Simulation summary

| Formula | Theory | Remark | Activation barrier from the adsorbed reactant [eV] |
|---|---|---|---|
| surface reaction PFO_ads → PO_ads + F_ads on single-crystal Rh(100) | r2SCAN+rVV10//rev-vdW-DF2 | the same calculation in rev-vdW-DF2 missed its lab check | 1.15 |